First-principles data

At the r²SCAN+rVV10 level, (La, Ta) co-doped monoclinic Hf$_{0.5}$Zr$_{0.5}$O$_{2}$ (P21/c) with 6.25% La and 6.25% Ta on the cation sites (coherent with the (001) plane of the polar phase at -2% biaxial strain, in its own most stable orientation, one SQS supercell (Hf$_{14}$Zr$_{14}$La$_{2}$Ta$_{2}$O$_{64}$)) shows a mean Born effective charge of La of 4.36 e, a mean Born effective charge of Hf of 5.21 e, a mean Born effective charge of Zr of 5.29 e, a mean Born effective charge of Ta of 6.30 e and a mean Born effective charge of O of -2.63 e. At the r²SCAN+rVV10 level, (La, W) co-doped monoclinic HfO$_{2}$ (P21/c) with 12.5% La and 6.25% W on the cation sites (fully relaxed Hf$_{26}$La$_{4}$W$_{2}$O$_{64}$ supercell, one special quasi-random structure) (remark: the monoclinic phase is strongly distorted) shows a mean Born effective charge of La of 4.29 e, a mean Born effective charge of Hf of 5.23 e, a mean Born effective charge of W of 7.12 e and a mean Born effective charge of O of -2.61 e. At the r²SCAN+rVV10 level, lanthanum–yttrium co-doped tetragonal ZrO$_{2}$ (P42/nmc), on 6.25% and 6.25% of cation sites respectively, with 3.12% of O sites vacant as compensation (fully relaxed Zr$_{28}$La$_{2}$Y$_{2}$O$_{62}$ supercell, one special quasi-random structure) shows a mean Born effective charge of La of 4.23 e, a mean Born effective charge of Zr of 5.39 e, a mean Born effective charge of Y of 4.01 e and a mean Born effective charge of O of -2.70 e. According to r²SCAN+rVV10, t-phase Hf$_{0.5}$Zr$_{0.5}$O$_{2}$ (P42/nmc) with 18.8% La (cation-site basis) and 4.69% compensating O vacancies (O-site basis) (fully relaxed Hf$_{13}$Zr$_{13}$La$_{6}$O$_{61}$ supercell, one special quasi-random structure) (remark: the tetragonal cell is distorted, and is tetragonal only on average; nearer to cubic than to tetragonal) has a mean Born effective charge of La of 4.22 e, a mean Born effective charge of Hf of 5.25 e, a mean Born effective charge of Zr of 5.37 e and a mean Born effective charge of O of -2.68 e. According to r²SCAN+rVV10, lanthanum–gadolinium co-doped tetragonal HfO$_{2}$ (P42/nmc), on 3.12% and 3.12% of cation sites respectively, with 1.56% of O sites vacant as compensation (fully relaxed Hf$_{30}$LaGdO$_{63}$ supercell, one special quasi-random structure) (remark: the tetragonal cell is distorted, and is tetragonal only on average) has a mean Born effective charge of La of 4.20 e, a mean Born effective charge of Hf of 5.22 e, a mean Born effective charge of Gd of 4.06 e and a mean Born effective charge of O of -2.61 e. At the r²SCAN+rVV10 level, La,F-codoped t-HfO$_{2}$ (P42/nmc) with 6.25% La on the cation sublattice and 3.12% F on the anion sublattice (fully relaxed Hf$_{30}$La$_{2}$O$_{62}$F$_{2}$ supercell, one special quasi-random structure) (remark: the tetragonal cell is distorted, and is tetragonal only on average) shows a mean Born effective charge of La of 4.21 e, a mean Born effective charge of Hf of 5.24 e, a mean Born effective charge of O of -2.62 e and a mean Born effective charge of F of -1.58 e. At the r²SCAN+rVV10 level, polar orthorhombic (Pca21) Hf0.5Zr0.5O2 with La on 12.5% of the cation sites, Ge on 6.25% of the cation sites and compensating vacancies on 3.12% of the O sites (stress-free, one quasi-random Hf13Zr13La4Ge2O62 cell) shows a mean Born effective charge of La of 4.30 e, a mean Born effective charge of Hf of 5.21 e, a mean Born effective charge of Zr of 5.27 e, a mean Born effective charge of Ge of 3.88 e and a mean Born effective charge of O of -2.60 e. At the r²SCAN+rVV10 level, monoclinic (P21/c) Hf0.5Zr0.5O2 with La on 3.12% of the cation sites, Al on 3.12% of the cation sites and compensating vacancies on 1.56% of the O sites (stress-free, one quasi-random Hf15Zr15LaAlO63 cell) shows a mean Born effective charge of La of 4.32 e, a mean Born effective charge of Hf of 5.15 e, a mean Born effective charge of Zr of 5.22 e, a mean Born effective charge of Al of 3.50 e and a mean Born effective charge of O of -2.59 e. At the r²SCAN+rVV10 level, ZrO$_{2}$:La (6.25 cat%) in the monoclinic P21/c phase with compensating V_O on 1.56% of sites (coherent with the (001) plane of the polar phase at +2% biaxial strain, in its own most stable orientation, one SQS supercell (Zr$_{30}$La$_{2}$O$_{63}$)) shows a mean Born effective charge of La of 4.33 e, a mean Born effective charge of Zr of 5.28 e and a mean Born effective charge of O of -2.65 e. At the r²SCAN+rVV10 level, tetragonal (P42/nmc) Hf0.5Zr0.5O2 with La on 3.12% of the cation sites and Ta on 3.12% of the cation sites (stress-free, one quasi-random Hf15Zr15LaTaO64 cell) shows a mean Born effective charge of La of 4.23 e, a mean Born effective charge of Hf of 5.32 e, a mean Born effective charge of Zr of 5.40 e, a mean Born effective charge of Ta of 6.12 e and a mean Born effective charge of O of -2.68 e. At the r²SCAN+rVV10 level, monoclinic (P21/c) ZrO2 with La on 12.5% of the cation sites, Ti on 6.25% of the cation sites and compensating vacancies on 3.12% of the O sites (stress-free, one quasi-random Zr26La4Ti2O62 cell) shows a mean Born effective charge of La of 4.33 e, a mean Born effective charge of Zr of 5.29 e, a mean Born effective charge of Ti of 5.11 e and a mean Born effective charge of O of -2.66 e. According to r²SCAN+rVV10, La-substituted polar orthorhombic HfO$_{2}$ with La on 6.25% of cation sites, having compensating vacancies on 1.56% and uncompensated vacancies on 3.12% of its O sites (fully relaxed Hf$_{30}$La$_{2}$O$_{61}$ supercell, one special quasi-random structure) has a mean Born effective charge of La of 4.02 e, a mean Born effective charge of Hf of 5.12 e and a mean Born effective charge of O of -2.65 e. At the r²SCAN+rVV10 level, ZrO$_{2}$:La (12.5 cat%) in the monoclinic P21/c phase with compensating V_O on 3.12% of sites (coherent with the (001) plane of the polar phase at +2% biaxial strain, in its own most stable orientation, one SQS supercell (Zr$_{28}$La$_{4}$O$_{62}$)) shows a mean Born effective charge of La of 4.30 e, a mean Born effective charge of Zr of 5.25 e and a mean Born effective charge of O of -2.65 e. According to r²SCAN+rVV10, Hf$_{0.5}$Zr$_{0.5}$O$_{2}$:La (Pca2₁, 6.25% cation-site substitution, 1.56% of O sites vacant for charge balance) ((001) film, -2% biaxial strain, one Hf$_{15}$Zr$_{15}$La$_{2}$O$_{63}$ SQS) has a mean Born effective charge of La of 4.33 e, a mean Born effective charge of Hf of 5.23 e, a mean Born effective charge of Zr of 5.30 e and a mean Born effective charge of O of -2.65 e. At the r²SCAN+rVV10 level, polar orthorhombic (Pca21) Hf0.5Zr0.5O2 with La on 6.25% of the cation sites and compensating vacancies on 1.56% of the O sites (stress-free, one quasi-random Hf15Zr15La2O63 cell) shows a mean Born effective charge of La of 4.30 e, a mean Born effective charge of Hf of 5.23 e, a mean Born effective charge of Zr of 5.29 e and a mean Born effective charge of O of -2.64 e. According to r²SCAN+rVV10, ZrO$_{2}$ (polar orthorhombic, No. 29) doped with La on 3.12% of cation sites and F on 1.56% of anion sites (fully relaxed Zr$_{31}$LaO$_{63}$F supercell, one special quasi-random structure) has a mean Born effective charge of La of 4.34 e, a mean Born effective charge of Zr of 5.36 e, a mean Born effective charge of O of -2.68 e and a mean Born effective charge of F of -1.62 e.